First-principles data

r2SCAN+rVV10//rev-vdW-DF2 run on Rh(C2H4)2(acac) adsorbed on Rh(211) precovered with 11.2 B per nm², 1.78 nm² cell, acac: acetylacetonate (remark: the same calculation in rev-vdW-DF2 missed its lab check on clean surfaces; the slab's lower magnetic state isn't used; it binds differently on the clean surface) finished: change in adsorption energy from the clean surface (positive if weaker) = 0.09 eV